DFT results

Q: What does r²SCAN+rVV10 give for the band of the O-H stretch of weakly hydrogen-bonded OH bonded to Si (4 modes per cell) at the reacting site before the step O-MoOCl3* + H2O → O-MoOCl2(OH)* + HCl (earlier: MoOCl4 binds at O-H and loses Cl as HCl) on SiO2(101) (α-cristobalite, 4.9 single silanols/nm²) (1.6 nm² cell) (remark: such values missed their lab check in r2SCAN+rVV10)?
A: The ν̃_harm of the band's lowest-wavenumber component is 3729 cm-1, the ν̃_harm of the band's highest-wavenumber component is 3792 cm-1, the ν̃_harm (E ⊥ surface) is 3777 cm-1 and the harmonic vibrational wavenumber for polarisation in the surface plane is 3746 cm-1.